Calculated properties

Formula & Symmetry & Functional & Result \\
\hline
trigonal PbAlRuO$_6$ & P$\bar{3}$1c & DFT (r2SCAN) & energy separation to the next valence band of the same spin 0.00 eV \\
monoclinic KAgMg$_2$Cl$_6$ & C2/c & r²SCAN+rVV10 & calculated smallest direct gap 3.83 eV \\
orthorhombic Mg$_8$Rh$_2$Ag & Cmmm & DFT (r2SCAN) & reflectance dip wavelength 520 nm; reflectance at the dip minimum 56 % \\
tetragonal Ni$_2$As & P4/nmm & DFT (r2SCAN) & principal component of the electric field gradient at the arsenic site -7.08 ×10²¹ V/m²; EFG asymmetry (As) 0.00; As NQCC (absolute value) 53.3 MHz; highest NQR transition frequency for As 26.6 MHz \\
tetragonal Hf$_3$MnIr$_2$ & P4/mmm & DFT (r2SCAN) & small-sphere absorption in water over the 400–700 nm range 11 μm²/μm³; small-sphere absorption in water over the 700–1350 nm range 6.1 μm²/μm³ \\
triclinic SbCNS$_3$F$_6$ & P$\bar{1}$ & hybrid DFT (HSE06) & calculated smallest direct gap 1.60 eV; calculated fundamental gap including spin–orbit effects 1.60 eV \\
KPu(SO4)2 & P-1 & r²SCAN shifted to the HSE06 gap & RI (long-wavelength limit) 1.66; ε$_∞$ 2.75; real part of the complex refractive index at 589 nm 1.67; Δn(λ → ∞) 0.037; birefringence (λ = 589 nm) 0.041; Abbe number V$_d$ 70 \\
monoclinic C$_9$H$_{13}$ClN$_2$O$_6$ & P2$_1$ & r²SCAN+rVV10 & E_above_hull 270 meV/atom; cohesive energy (E$_{coh}$) 4.57 eV/atom; calculated density 1.58 g cm⁻³ \\